Computed values

r2SCAN meta-GGA predicts that Sc3Mn on amorphous ZrO2 (remark: a learned potential made the glass) has a work function of the parted electrode of 3.18 eV and a unrelaxed work of separation of 4.36 J/m².
r2SCAN meta-GGA gives La on amorphous HfO2 (remark: a learned potential made the glass) a work function of the parted electrode of 2.75 eV.